CuMnP (Pnma) was studied in HSE06, where its HSE06 band gap equals 0.50 eV.